Calculated properties

CsAuHgTe2 (space group Cmme); MACE-MPA-0 (machine-learned potential); volume: 39.7 Å³/atom
D023 InPd₃, [001] axis strained uniaxially by +1.5%; PET-OMat-S (machine-learned potential); volume: 16.5 Å³/atom